DFT results

When an interstitial Au atom in monoclinic hafnia (P2<sub>1</sub>/c) (overall spin moment 0 μB when the defect charge is +3, 1 μB when it is +2) is calculated with HSE06 hybrid DFT (remark: one charge is never the lowest (negative U); such values missed their lab check), the emission linewidth at 0 K for electron capture by the +3 charge state is 0.66 eV.